Simulation summary

KLaZrO4 (space group P4/nmm) / r²SCAN+rVV10 / E_form -3.37 eV per atom
GeTe3 (space group P1) / r²SCAN+rVV10 / E_form 0.04 eV per atom
Ag4SiO4 (space group P4_2/n) / r²SCAN / E_form -1.11 eV per atom
EuCu2O4 (space group I4_1/a) / r²SCAN / E_form -1.65 eV per atom